Calculated properties

Bi₂Sb₄Se₃Te₆ (P1), Se-site As (next to 1 Bi and 5 Sb), 1/6 substitution; HSE06+D3(BJ); computed widest gap near the Fermi level 0.323 eV; computed gap between filled and empty levels 0.000 eV
BaAlGe (P63/mmc), La substituting for Ba (site 1 of 2), 1 in 16; HISS; density of states within about 0.4 eV of the Fermi level 0.367 states/eV per atom
Ba₂CaRuO₆ (barium calcium ruthenium oxide) (Fm-3m); DFT-PBEsol (remark: not the ground state); formation energy -2.29 eV/atom
Na₆AsPS₈ (Pm); PET-MAD-S 1.6 (machine-learned potential); volume 26.3 Å³/atom
CoSI (C2/m), nanosheet, 2 layers thick; r²SCAN+rVV10; electron affinity 4.60 eV
ZrTi₄NbN₆ (zirconium titanium niobium nitride) (P2/m), neutral Nb-on-Ti antisite defect (site 1 of 2), pure-element reservoirs, 24-atom supercell; DFT-r2SCAN; formation energy 1.44 eV
HfPdAgIn (F-43m); r²SCAN+SOC; density of states within about 0.4 eV of the Fermi level 0.372 states/eV per atom
Zr₅Pb₃As (zirconium lead arsenide) (P6₃/mcm); DFT-PBEsol; density of states within about 0.4 eV of the Fermi level 0.507 states/eV per atom
ordered Zr₀.₅Ti₀.₅B₂ (P6/mmm), Ti-site Nb, with 11.1% niobium; DFT-HSE06; density of states within about 0.4 eV of the Fermi level 0.122 states/eV per atom
FeB₄ (iron boride) (P6₃/mmc), (10-10) slab, d_slab = 7.4 Å; PET-OMat-S (machine-learned potential); surface energy 2.14 J/m2
EuPdP (P63/mmc); DFT-HSE06; magnetic moment 2.28 μB/atom
Sr4SnO6 (R-3c), neutral H interstitial, 44-atom cell; DFT-r2SCAN; largest shift of a host atom 0.259 Å
SrTeO₄(010) slab (P2/c), d_slab = 6.0 Å; PBEsol+D3 (remark: doubtful: it includes the strain energy of another functional's geometry); surface energy 0.68 J/m2
intermetallic NbNi₆In (P4/mmm); MACE-MPA-0 (machine-learned potential); volume 12.7 Å³/atom
intermetallic SrPtZn(010) slab (Pnma), d_slab = 4.4 Å; DFT-r2SCAN; mean distance to the nearest neighbour 2.653 Å; distance between the film's outermost nuclei 2.819 Å; shortest distance between two atoms 2.465 Å
In2F3 (C2/m), (110) surface, 8.2 Å film; DFT-HSE06; surface energy 0.14 J/m2